According to r2SCAN, Sr2LaNb4SbO8 in #11 (temperature: 300) has a lattice contribution to the c-axis thermal conductivity at 300 K from Boltzmann transport theory at the r2SCAN level of 1.56 W m-1 K-1.